DFT results

HSE06 on r2SCAN+rVV10 geometries run on antipolar orthorhombic (Pbca) HfO2 with Er on 6.25% of the cation sites and compensating vacancies on 1.56% of the O sites, clamped to the polar phase's (111) plane at 0% biaxial strain, in its own lowest orientation, one quasi-random Hf30Er2O63 cell (remark: not checked against measurements; 4f levels left out) finished: computed Eg (counting any defect levels) = 5.48 eV
DFT (LDA) run on polar orthorhombic (Pca21) HfO₂ with Ce on 6.25% of the cation sites, epitaxially strained to the (001) plane of the polar phase at +1% biaxial strain, in its own lowest-energy orientation, single Hf₃₀Ce₂O₆₄ SQS (remark: not checked against measurements) finished: computed Eg (counting any defect levels) = 2.13 eV
r2SCAN+rVV10 run on anion-site S-doped (4.17%) layered hexagonal ZnO, constrained flat, supercell of Zn₄₈O₄₆S₂, σij = 0 for all components (remark: the same calculation in HSE06 missed its lab check) finished: computed Eg (counting any defect levels) = 1.25 eV
HSE06 on r2SCAN+rVV10 geometries run on layered hexagonal AlN (layers constrained to be planar) doped with 6.25% Ca on the cation sublattice and charge-compensated by 2.08% vacancies on the N sublattice, zero external stress, random alloy modelled by one Al₄₅Ca₃N₄₇ SQS (remark: this method missed its lab check) finished: computed Eg (counting any defect levels) = 2.29 eV
rev-vdW-DF2 run on bilayer of MoSiGeN4 (N-Ge-N-Mo-N-Si-N from the bottom) on MoSiGeN4 (N-Si-N-Mo-N-Ge-N from the bottom) in AbBcBbA CbBaBbC stacking, sites labeled bottom to top, uppercase for anions and lowercase for cations (remark: not checked against measurements) finished: computed Eg = 1.25 eV
hybrid DFT (HSE06) run on Hf₀.₅Zr₀.₅O₂:(La,P) in the polar Pca2₁ phase, on 3.12% and 3.12% of cation sites respectively, zero external stress, random alloy modelled by one Hf₁₅Zr₁₅LaPO₆₄ SQS (remark: not checked against measurements) finished: computed Eg (counting any defect levels) = 5.46 eV
HSE06 on r2SCAN+rVV10 geometries run on Pca2₁ ZrO₂ with 6.25% In on cation sites, compensated by vacancies on 1.56% of O sites, (111) epitaxial film, biaxial strain of -2%, alloy modelled by one Zr₃₀In₂O₆₃ SQS, spatially uniform switching where the spacer layers turn polar and the polar layers turn into spacers finished: computed Eg (at the transition state) = 5.10 eV
DFT-PBEsol run on ZB ZnO containing indium dopants on 12.5% of cation sites and compensating cation vacancies at a site fraction of 6.25%, zero external stress, random alloy modelled by one Zn₃₉In₆O₄₈ SQS (remark: the same calculation in HSE06 missed its lab check) finished: computed Eg (counting any defect levels) = 0.33 eV
HSE06 on r2SCAN+rVV10 geometries run on cubic (zinc blende) Al₀.₆₇Sc₀.₃₃N with 2.08% cation substitution by Si and 2.08% anion substitution by C, zero external stress, random alloy modelled by one Al₃₁Sc₁₆SiCN₄₇ SQS (remark: this method missed its lab check) finished: computed Eg (counting any defect levels) = 3.25 eV
HSE06 on r2SCAN+rVV10 geometries run on (Sr, Zr)-codoped w-GaN with Sr on 12.5% and Zr on 12.5% of cation sites, cell relaxed to zero stress, single Ga₃₆Sr₆Zr₆N₄₈ SQS, all units switched together via the layered hexagonal phase finished: computed Eg (at the transition state) = 2.09 eV
DFT (LDA) run on rock salt GaN with Ca on 18.8% of the cation sites and compensating vacancies on 6.25% of the N sites, stress-free, one quasi-random Ga39Ca9N45 cell (remark: the same calculation in HSE06 missed its lab check) finished: computed Eg (counting any defect levels) = 1.00 eV
HSE06 on r2SCAN+rVV10 geometries run on Pca2₁ HfO₂ with 6.25% Nd on cation sites, compensated by vacancies on 1.56% of O sites, film orientation (111), biaxial strain +2%, one Hf₃₀Nd₂O₆₃ SQS, switching path: uniform, via tetragonal (remark: the tetragonal structure is no minimum here, so the path may pass by others; 4f levels left out) finished: computed Eg (at the transition state) = 4.98 eV
DFT-PBEsol run on Pca2₁ Hf₀.₇₅Zr₀.₂₅O₂ with 12.5% La on cation sites, compensated by vacancies on 3.12% of O sites, zero external stress, random alloy modelled by one Hf₂₁Zr₇La₄O₆₂ SQS (remark: not checked against measurements) finished: computed Eg (counting any defect levels) = 3.82 eV
HSE06 on r2SCAN+rVV10 geometries run on wurtzite-structure ZnO with 8.33% cation-site occupancy by lanthanum and 4.17% charge-compensating metal-site vacancies, zero stress, one Zn₄₂La₄O₄₈ SQS supercell, best unconstrained minimum-energy path found for switching 48 f.u. finished: computed Eg (at the transition state) = 2.69 eV
DFT-PBEsol run on polar orthorhombic (Pca21) HfO₂ with Ti on 12.5% of the cation sites, epitaxially strained to the (111) plane of the polar phase at +2% biaxial strain, in its own lowest-energy orientation, single Hf₂₈Ti₄O₆₄ SQS (remark: not checked against measurements) finished: computed Eg (counting any defect levels) = 2.95 eV
r2SCAN+rVV10 run on (Zn, Ge)-codoped w-GaN with Zn on 25% and Ge on 25% of cation sites, zero external stress, random alloy modelled by one Ga₂₄Zn₁₂Ge₁₂N₄₈ SQS (remark: the same calculation in HSE06 missed its lab check) finished: computed Eg (counting any defect levels) = 1.02 eV